Computed values

The etch step *TaCl + *Cl → TaCl2(g) (the Ta is an adatom, and takes Cl from the terrace) on Cl-covered Ta(110) (0.8 Cl atoms per nm² on the terrace) (in-plane supercell area: 1.23 nm2) was studied in RPBE//r²SCAN+rVV10 (remark: not checked against measurements; the open-shell product is less sure; the product is barely a minimum), where its energy change on desorption of the gaseous product equals 4.09 eV. The etch step (*Ge)(*GeH)GeF2 + HF(g) + HF(g) → (*Ge)GeF3 + *GeH2 + HF(g) (HF breaking the Ge-Ge chain bond, with a second HF as the proton's relay; once the site has reacted with 1 HF) on H/Ge(110) at a coverage of one H on every top-layer Ge atom (lateral cell size: 1.36 nm²) was studied in RPBE//r²SCAN+rVV10 (remark: not checked against measurements; a better way to the gas may need less), where its E_des of the gaseous product equals 0.19 eV. Within r²SCAN+rVV10, the etch step *RuF + *F → RuF2(g) (the Ru is an adatom, and takes F from the terrace) on RuAl(110) at a terrace F density of 1.0 per nm² (in-plane supercell area: 1.00 nm2) (remark: not checked against measurements; r2SCAN+rVV10's magnetism here may be an artefact; the open-shell product is less sure; the product is barely a minimum) is found to have an energy change on desorption of the gaseous product of 3.51 eV. The etch step (*O)3SiCl + HCl(g) + H2O(g) → (*O)2SiCl2 + *OH + H2O(g) (HCl breaking the Si-O back bond, with H2O as the proton's relay) on α-cristobalite SiO2(101) with 4.9 single silanols per nm² (1.63 nm² cell) was studied in r²SCAN+rVV10 (remark: not checked against measurements; a better way to the gas may need less), where its E_des of the gaseous product equals 0.44 eV. The reaction O-H* + ZrCp(NMe2)3 → O-Zr(C5H5)(NMe2)2* + HNMe2 (first ligand exchange) on hydroxylated monoclinic HfO2(-111), with 2.3 terminal OH, 2.3 bridging OH and 2.3 H2O per nm² (1.31 nm² cell) was studied in rev-vdW-DF2//r²SCAN+rVV10 (remark: not checked against measurements; includes a rearrangement after desorption), where its ΔE_des of the gaseous product equals -0.37 eV. The etch step *CoF + *F → CoF2(g) (the Co is an adatom, and takes F from the terrace) on F-covered Co(0001) (1.2 F atoms per nm² on the terrace) (in-plane supercell area: 0.84 nm2) was studied in r²SCAN+rVV10 (remark: not checked against measurements; the open-shell product is less sure; the product is barely a minimum), where its energy change on desorption of the gaseous product equals 2.52 eV. Within RPBE//r²SCAN+rVV10, the etch step (*Si)2SnF2 → the surface without it + SnF2(g) (SnF2 leaving; once the site has reacted with 1 F2; Sn in place of the reacting Si atom) on dimerized Si(100)-(2×1) with one terminal Si-F bond per dimer atom (lateral cell size: 1.18 nm²) (remark: r2SCAN+rVV10 missed its lab check on desorption; the product is barely a minimum) is found to have an E_des of the gaseous product of 0.11 eV. Within rev-vdW-DF2//r²SCAN+rVV10, the etch step *AlF + *O + HF(g) + HF(g) → *AlF-F + *O-H + HF(g) (HF splitting its H-F bond over AlF and O, with a second HF as the proton's relay) on amorphous Al2O3 with an areal fluorine density of 7.2 atoms/nm² (at a site with one Al, initially bonded to F at 1.78 Å and to O at 1.80, 1.88, 1.88 and 1.88 Å, 1.11 nm² cell) (remark: not checked against measurements; a better way to the gas may need less; one patch of a glass that a learned potential made; one site of one small amorphous model; the surface is metastable, as it has a lower form) is found to have an E_des of the gaseous product of 0.81 eV. Within RPBE//r²SCAN+rVV10, the reaction O-H* + (O)2InMe* → (O)3In* + CH4 (later ligand exchange; following O-H* + InMe3 → O-InMe2* + CH4 and then O-H* + O-InMe2* → (O)2InMe* + CH4; the grafted In is bonded to three O of the surface) on bixbyite In2O3(111) ALD starting surface with 3.4 bridging hydroxyls (OH) per nm² (1.78 nm² simulation cell) (remark: not checked against measurements; charge probably enters the slab's conduction band, so it's sensitive to the k-mesh and method; may be largely strain) is found to have a ΔE_des of the gaseous product of -0.08 eV. The reaction O-H* + Zr(NEtMe)4 → O-Zr(NEtMe)3* + HNEtMe (first ligand exchange) on hydroxylated hexagonal La2O3(0001), with 10.0 OH per nm² (1.20 nm² cell) was studied in HSE06-D3(BJ)//r²SCAN+rVV10 (remark: not checked against measurements; includes a rearrangement after desorption), where its ΔE_des of the gaseous product equals -0.22 eV.